Computed values

Task: estimate the HSE06 ΔSCF on r²SCAN+rVV10 geometries result for a Cl atom (bonded to Mo) of intact adsorbed MoO2Cl2 on wurtzite (B4) ZnO with a bare (10-10) surface (coverage 0.75 × 10¹⁴ cm⁻²) (remark: not checked against measurements; partly dissociated, with a bond stretched by over 18%; at best metastable, as a reacted form is lower; less sure, as electrons probably drifted into a level that the hole pulls down).
Answer: core-level Cl 2p3/2 binding-energy shift (relative to Cl bonded to Mo in gaseous MoO2Cl2) -2.19 eV